PtMnSe₄ [C2/m], sheet, thickness 1 layer by HSE06 (remark: not the ground state) -> electron affinity (EA) 5.24 eV
SnCd₂GeAs₄(100) surface [I4̄], 6.0 Å thick film by r²SCAN -> electron affinity (EA) 3.84 eV
OsFrF₆(112̄0) surface [R3̄], 4.0 Å thick film by HSE06 -> electron affinity (EA) 4.63 eV
BaTeSe₂(001) surface [C2/c], 10.8 Å thick film by HSE06 -> electron affinity (EA) 4.00 eV
Cs₂TeCl₄Br₂(100) surface [I4/mmm], 15.1 Å thick film by PBEsol+D3(BJ) -> electron affinity (EA) 3.81 eV
LiRbBr₂(100) surface [Immm], 4.3 Å thick film by PBEsol -> electron affinity (EA) 1.73 eV
Ga₄InP₅(112̄0) surface [R3m], 7.8 Å thick film by r²SCAN -> electron affinity (EA) 4.02 eV
double perovskite PtZnLa₂O₆(010) surface, 8.6 Å thick film by r2SCAN+D3(BJ) -> electron affinity (EA) 4.68 eV